First-principles data

ordered InGa₀.₅Al₀.₅NP (Amm2) / PBEsol+D3 / energy of mixing ΔE_mix (reference states: Ga₃AlN₂P₂ and In₃AlN₂P₂, both in space group Amm2) -3.093 meV/atom